Q: What does r²SCAN give for an extra C atom in amorphous W2N (in one cell, at the most stable site, with nearby atoms W 2.04, W 2.05, W 2.17, W 2.21, W 2.22, W 2.42 Å away) (remark: a learned potential made the glass)?
A: The ω_min of the three C vibrational modes in the frozen-host approximation is 498 cm^-1, the intermediate of the three vibrational eigenfrequencies of the C atom in a static host is 541 cm^-1 and the ω_max of the three C vibrational modes in the frozen-host approximation is 774 cm^-1.

Task: estimate the rev-vdW-DF2 result for atomic C on the Al-terminated RuAl(100) surface (1.4 C atoms/nm², most stable site).
Answer: C vib. freq. (fixed host, min. of 3 modes) 405 cm^-1, C vib. freq. (fixed host, 2nd highest of 3 modes) 491 cm^-1 and C vib. freq. (fixed host, max. of 3 modes) 493 cm^-1